Calculated properties

Li3Ag3Sn2 (R3m), +0.5% uniaxial strain along [1-100] by PBE+D3 => D(E) averaged from about 0.2 eV below to about 0.2 eV above E_F 0.251 states/eV per atom